Calculated properties

* BaMnP$_2$O$_7$ [P2$_1$/c]: r2SCAN+U effective electron mass at 5° to the [10$\bar{1}$] direction 0.58 m0, effective electron mass at 23° to the a* axis 0.64 m0, effective mass of electrons along the crystallographic b axis 0.67 m0
* LaZrSbO$_6$ [P312]: r²SCAN ab-plane effective electron mass 0.56 m0, electron effective mass along c 0.82 m0
* titanium vanadium oxide Ti$_{15}$VO$_{24}$ [P1]: r2SCAN+U effective electron mass at 4° to the a direction 7.8 m0, effective electron mass at 4° to the [01$\bar{1}$] direction 29 m0
* Rb2PbHf3O8 [R3m]: r²SCAN ab-plane effective electron mass 0.98 m0, electron effective mass along c 1.4 m0
* calcium silver tin fluoride CaAg$_2$SnF$_8$ [P2/m]: r²SCAN electron effective mass at 6° from c* 0.53 m0, effective mass of electrons along the crystallographic b axis 0.59 m0, effective electron mass at 6° to the a direction 0.62 m0
* GaScAg2Se4 [I-4, #82]: r2SCAN+rVV10 ab-plane effective electron mass 1.1 m0, electron effective mass along c 0.62 m0
* yttrium zirconium oxide Y$_2$Zr$_8$O$_{19}$ [P$\bar{4}$m2]: r²SCAN ab-plane effective electron mass 0.56 m0
* barium calcium zinc antimonide BaCaZnSb$_2$ [Cmc2$_1$]: r2SCAN+rVV10 electron effective mass along a 0.13 m0, electron effective mass along c 0.61 m0, effective mass of electrons along the crystallographic b axis 0.89 m0
* Y$_2$O$_2$(CN$_2$) [P6$_3$/mmc]: r²SCAN ab-plane effective electron mass 0.66 m0, electron effective mass along c 1.6 m0
* Ca4YbO(BO3)3 [Cm]: r²SCAN electron effective mass along c 18 m0
* In$_2$Ga$_3$As$_3$S$_3$ [Pmm2]: r2SCAN+rVV10 electron effective mass along a 0.12 m0, electron effective mass along c 0.15 m0, effective mass of electrons along the crystallographic b axis 0.15 m0
* K2MnGeCl6 [P-1]: r2SCAN+U+rVV10 electron effective mass at 11° from c* 0.49 m0, effective electron mass at 19° to the [1$\bar{1}$0] direction 1.0 m0, effective electron mass at 17° to the [110] direction 1.5 m0
* AuCr(SO$_4$)$_2$ [C2/m]: r2SCAN+U effective electron mass at 3° to the [101] direction 4.8 m0, effective mass of electrons along the crystallographic b axis 6.7 m0, effective electron mass at 5° to the [10$\bar{1}$] direction 20 m0
* (PCl$_4$)(ICl$_2$) [P$\bar{4}$2$_1$m]: r2SCAN+rVV10 ab-plane effective electron mass 2.0 m0, electron effective mass along c 5.6 m0
* sodium terbium holmium sulfide Na$_3$TbHo$_2$S$_6$ [C2/m]: r²SCAN effective mass of electrons along the crystallographic b axis 0.48 m0, electron effective mass along a 0.48 m0, effective mass of electrons along the ab-plane normal 0.72 m0
* KMoH$_2$Cl$_8$ [P$\bar{1}$]: r2SCAN+U+rVV10 effective electron mass at 3° to the a direction 1.7 m0, effective mass of electrons at an angle of 7° to the crystallographic b axis 5.2 m0, electron effective mass at 6° from c* 17 m0